First-principles data

r²SCAN ΔSCF run on In-Ga-Zn oxide (amorphous, 1:3:2 metal atomic ratio), O atom (neighbours Zn at 1.94 Å (which has 4 O), Zn at 2.01 Å (4 O), Zn at 2.06 Å (4 O), In at 2.17 Å (6 O)), defect-free quenched configuration #8 (remark: not checked against measurements; a learned potential made the glass) finished: ΔEB(O 1s) with respect to the pristine-film O average = -0.42 eV
r²SCAN run on amorphous In-Zn oxide (In:Zn = 1:3), O atom (bonded to 4 Zn; 2.81 Å from the defect) at an O vacancy holding two H (charge +2; as one H on metal and a hydroxyl; the missing O was bonded to 4 Zn; nearest metals Zn at 1.9 Å, Zn at 1.9 Å, Zn at 2.1 Å, Zn at 3.2 Å and Zn at 3.4 Å) (remark: not checked against measurements; a learned potential made the glass; without the cell's charged background, about 0.2 eV higher per unit of positive charge; with the core hole its sign may differ) finished: initial-state O 1s core-level binding energy shift relative to the O average in the defect-free film = -0.04 eV, O 1s BE shift (initial state only, same atom, defective minus pristine) = 0.15 eV
r²SCAN run on O interstitial at the asymmetric Σ27 (1 -4 1)/(-11 -4 5) grain boundary in fcc Ir (35.4° misorientation), rank 112 among 123 sites, lowest MLIP energy first, solute density 1.06 nm⁻² finished: minimum O–Ir separation = 1.97 Å, O solute Bader net charge = -0.94 e, Voronoi atomic volume at the oxygen solute = 11.9 Å3
PBEsol on rescaled r²SCAN geometries run on Ru₂Al₃ (#139), freestanding 1.09 nm thick membrane with (110) surface orientation, made, 5-atomic-layer film with current flowing along [1-10] at 300 K (remark: not checked against measurements) finished: Sharvin conductance per unit width = 6.75 G₀/nm, specific ballistic conductance Gb/A = 0.481 ×10¹⁵ S/m², per-area ballistic conductance ratio (G/A)/(G/A)_bulk = 0.929, conductivity ratio σ/σ_bulk assuming equal, constant relaxation times = 0.645
r²SCAN run on amorphous In-Ga-Zn oxide (In:Ga:Zn = 4:1:1), O atom (bonded to 3 In and 1 Ga; 3.70 Å from the defect) at an O vacancy holding one H (charge -1; as H on metal; the missing O was bonded to 3 In and 1 Zn; nearest metals In at 1.9 Å, Zn at 2.2 Å, In at 2.3 Å, In at 2.5 Å and Ga at 3.2 Å) (remark: such values missed their lab check; a learned potential made the glass; it may ionize in a larger cell; metals trap two of the electrons, and in HSE06 such forms are almost never as stable as charge +1) finished: C_Q (e²qQ/h) of ¹⁷O = 2.51 MHz, EFG asymmetry parameter η = 0.40
r²SCAN+rVV10 run on Si(110) covered with hydrogen except at the reacting site, band of the Si-Si stretch of SiH3 bonded to Si (mixed with the Ge-Si stretch of SiH2 bonded to Ge and Si; one mode per cell) at the reacting site after the step Si2H6(g) → Si2H5* + H* (at two bonded surface atoms (bare Si and bare Ge)), simulation cell of 1.3 nm² (remark: the product may have lower forms) finished: ⟨d⟩ of the stretching bonds = 2.339 Å, bond-parallel Cartesian force constant k∥ between the two bonded atoms = 9.5 eV/Å², weight of the assigned motion in the band = 68 %
optB86b-vdW on r²SCAN geometries run on ZrC (Fm-3m), In on Zr's site, rich limits set by the pure elements or spontaneous vacancies, ignoring other compounds (remark: not checked against measurements) finished: heat of solution of bulk indium at the Zr-rich limit = 5.30 eV, heat of solution of bulk indium at the C-rich limit = 4.12 eV
HSE06 run on wurtzite ZnO (P63mc), Tc on Zn's site, charge +2, spin 1/2, about Cs symmetry, nucleus: Zn with 4 O at 1.91 to 2.19 Å, 3.02 Å from the atom with the most spin (remark: the ground state is unsure) finished: quadrupole coupling constant of ⁶⁷Zn = 40.4 MHz, EFG asymmetry parameter η = 0.12, Voronoi spin population of the atom = 0.008 electrons, local s-channel spin population (PAW-sphere projection) = 0.004 electrons, PAW-sphere p spin population of the atom = 0.001 electrons, d contribution to the site's PAW-sphere spin magnetisation = 0.002 electrons
dielectric-dependent range-separated hybrid r²SCAN run on OH on Se's site in free-standing monolayer SnSe (puckered) (remark: the defect holds the carrier little better than the perfect sheet does; an unsure charge correction; such values missed their lab check) finished: (-1/-2) thermodynamic transition level above the valence band edge = 2.15 eV, (-1/-2) thermodynamic transition level below the conduction band edge = 0.04 eV, (-1/-2) charge transition level relative to the vacuum level = -2.93 eV
r²SCAN run on interstitial H in amorphous Sn-Zn oxide (Sn:Zn = 1:2), charge -1, with H bonded to Sn at 1.72 Å, Zn at 1.78 Å, and 2.23 Å from the nearest O (remark: a learned potential made the glass; this method's wavenumbers just missed their lab check) finished: maximum harmonic vibrational wavenumber of H = 1938 cm-1, QTAIM charge of H = -0.39 e
one-shot HSE06 on r²SCAN+rVV10 orbitals and geometries run on free-standing α-PbO₂-type (Pbcn) TiO₂(001) slab with 6 cation layers, indexed using lattice parameters 4.5, 5.5 and 4.9 Å, 2×1 simulation cell, 3 H₂O per 50 Å² added to each of the two surfaces (remark: not checked against measurements; sensitive to the arrangement of H) finished: ΔIP vs. bare film (bulk VBM reference, mean of both surfaces) = -0.85 eV
ωB97M-V with measured sublimation enthalpies and rev-vdW-DF2's formation energy of the solid run on reaction of 5 Mo(CO)₆ with 3/2 Si₂H₆, both gaseous, to give solid Mo₅Si₃ plus 30 CO and 9/2 H₂ in the gas phase (remark: this method missed its lab check) finished: reaction enthalpy at 298 K = 6.98 eV